Simulation summary

| formula | space group | system | method | remark | result |
|---|---|---|---|---|---|
| wurtzite GaN | P63mc | Mn on Ga's site next to P on N's site, charge +2, spin 1, about C3v symmetry, nucleus: Mn with 3 N at 1.80 Å and 1 P at 2.16 Å, part of the defect and with the most spin | HSE06 | not checked against measurements | quadrupole coupling eQVzz/h of ⁵⁵Mn 4.62 MHz; field-gradient asymmetry η 0.00 |
| rutile titanium dioxide | P42/mnm, #136 | Mn_{Ti}, charge -1, spin 2, about D2h symmetry, nucleus: Mn with 6 O at 1.94 to 2.09 Å, part of the defect and with the most spin | PBEsol on HSE06 geometries | not checked against measurements | quadrupole coupling eQVzz/h of ⁵⁵Mn -30.9 MHz |